Calculated properties

formula	symmetry	system	theory	directional harmonic mean hole mass ⟨1/m$_{h}$*⟩⁻¹ [m₀]	E(ε) − E(0) [meV atom⁻¹]	mean biaxial stress (tension positive) [GPa]
Al$_{3}$In$_{2}$N$_{7}$Sc$_{2}$	I4/mmm	+1.5% (001) biaxial strain	DFT-PBEsol	0.585	4.956	5.017